Formula	System	Method	Remark	ΔE (separated reactants → adsorbed products, before desorption) [eV]
α-cristobalite SiO$_2$(101) with a single-silanol surface concentration of 4.9 × 10¹⁴ cm⁻²	reaction Ga-O-H* + SiH(NMe2)3 → Ga-O-SiH(NMe2)2* + HNMe2 (next cycle's ligand exchange; following O-H* + GaMe3 → O-GaMe2* + CH4 and then O-GaMe2* + H2O → O-GaMe(OH)* + CH4 and then O-GaMe(OH)* + H2O → O-Ga(OH)2* + CH4; the grafted Ga is bonded to one O and one OH of the surface), 1.63 nm² cell	RPBE//r²SCAN+rVV10	not checked against measurements; the by-product is still bonded; the starting surface has a lower form	0.44